crystal & case & method & remark & result \\
\hline
c-ZrO2 (110) slab in vacuum (Fm-3m, 7 cation layers) & bare, held to its symmetry & r²SCAN on r²SCAN+rVV10 geometries & not checked against measurements; keeps its phase only while its symmetry is held & surface energy (mean of both faces) 1.54 J/m2; energy relative to the bulk monoclinic (P21/c) phase 669.0 meV per cation; magnitude of the difference between its faces' vacuum levels 0.00 eV \\
a free-standing (001) film of 6 cation layers cut from monoclinic (P21/c) HfO2 & with 2 H2O taken up on each face per 26 Å² cell & one-shot HSE06 on r²SCAN+rVV10 orbitals and geometries & the same calculation in r2SCAN+rVV10 missed its lab check & surface energy (mean of both faces, relative to the crystal and free H2O at 0 K) 0.04 J/m2; energy change from the bare film (per H2O taken up, negative if favorable) -1.299 eV \\
free-standing (100) slab of nonpolar orthorhombic (Pbcn) Hf0.5Zr0.5O2 with 6 cation layers & indexed on a 4.9 × 5.7 × 5.2 Å cell, Hf and Zr in alternate planes, in-plane lattice relaxed, with areas as cut, bare & LDA on r²SCAN+rVV10 geometries & not checked against measurements & surface energy (mean of both faces) 2.04 J/m2; energy relative to the bulk monoclinic (P21/c) phase 822.7 meV per cation; energy of the crystal that it was cut from relative to the bulk monoclinic (P21/c) phase 194.4 meV per cation; magnitude of the difference between its faces' vacuum levels 0.00 eV \\